{"compound": "carbon", "space_group": "Fd-3m", "system": "(111) equi-biaxial tensile straining with free Poisson relaxation perpendicular to the plane", "method": "DFT-r2SCAN", "C–C distance for the most elongated neighbor pair under 0% biaxial strain [Å]": 1.541, "C–C distance for the most elongated neighbor pair under 0.8% biaxial strain [Å]": 1.552, "C–C distance for the most elongated neighbor pair under 2% biaxial strain [Å]": 1.568, "C–C distance for the most elongated neighbor pair under 4% biaxial strain [Å]": 1.595, "C–C distance for the most elongated neighbor pair under 6% biaxial strain [Å]": 1.623, "C–C distance for the most elongated neighbor pair under 8% biaxial strain [Å]": 1.651}